Calculated properties

[HISS] monoclinic Hf1 S5 Se3 Sn3 (#6), 2D slab, 2 layers: CBM depth below vacuum = 5.57 eV
[DFT-r2SCAN] HfPd (Cmcm), Zn substituting for Pd, 1 in 12: D(E) averaged from about 0.4 eV below to about 0.4 eV above E_F = 0.675 states/eV per atom
[HISS+SOC] RbIF (I4/mmm), (001) surface, 10.3 Å film (remark: doubtful: it includes the strain energy of another functional's geometry): surface energy = 1.27 J/m²
[PBEsol+DMFT] cubic Br6 Cs2 V1 (#225): maximum long-time d-shell magnetic moment in the paramagnetic phase = 1.116 Bohr magnetons, largest instantaneous d-shell moment m_inst = 1.741 Bohr magnetons
[DFT-r2SCAN] orthorhombic Mg2 Sc2 Ti1 (#69): calculated E_g = 0.00 eV
[r²SCAN+SOC] hexagonal Si1 Sr1 Zn1 (#194) (remark: doubtful: the average over energy may be far from the value at the Fermi level itself, and can even change the other way): D(E) averaged from about 0.4 eV below to about 0.4 eV above E_F = 0.221 states/eV per atom
[HISS] (10-11) rhombohedral Ni6 Ti7 surface (#166), 4.1 Å film: vacuum work function = 4.06 eV
[DFT-HSE06] hexagonal Al1 C6 Ru1 Ta8 (#187), Sc-on-Ta substitution (site 2 of 4), 12.5% Sc: D(E) averaged from about 0.4 eV below to about 0.4 eV above E_F = 0.292 states/eV per atom
[DFT-HSE06] monoclinic Al3 B1 N1 P3 (#8), S-on-N substitution, 25% S: calculated maximum gap around the Fermi energy = 1.098 eV, calculated gap between the highest occupied and lowest unoccupied levels = 0.000 eV
[r²SCAN+D3(BJ)] modified-fluorite ruthenium dioxide, Se-on-Ru substitution, 25% Se: D(E) averaged from about 0.4 eV below to about 0.4 eV above E_F = 0.570 states/eV per atom
[DFT-PBEsol] monoclinic Co1 Fe5 Ge6 (#10), neutral Ge vacancy (next to 2 Co and 4 Fe), 24-atom cell, from the pure elements: E_f = 2.50 eV
[DFT-HSE06] cubic H6 Ir1 Na1 Ra1 (#216), neutral interstitial O atom, 36-atom cell, from the pure elements (remark: doubtful: it includes the strain energy of another functional's geometry): E_f = 2.62 eV
[DFT-PBEsol] rhombohedral Hf3 S8 Sn1 (#166): alloy formation enthalpy from the Fd-3m parent compounds SnS2 and HfS2 = 46.89 meV per atom
[DFT-r2SCAN] cubic Mo1 Ru1 V1 W1 (#216), neutral Mo vacancy, 32-atom cell: D(E) averaged from about 0.4 eV below to about 0.4 eV above E_F = 0.973 states/eV per atom
[HSE06+D3(BJ)] 8H-cadmium iodide (#156), S-on-I substitution (site 2 of 8), 1 in 24: calculated maximum gap around the Fermi energy = 2.058 eV, calculated gap between the highest occupied and lowest unoccupied levels = 1.000 eV, total spin moment per cell = 1 Bohr magnetons, maximum site-projected spin moment = 0.631 Bohr magnetons; vs experiment: undoped CdI2 (phase not stated): band gap 3.48 eV
[DFT-PBEsol] trigonal Mg1 Pb3 Se6 Sn2 (#156), neutral Sn vacancy (site 1 of 2), 36-atom cell, from the pure elements (remark: doubtful): E_f = 1.23 eV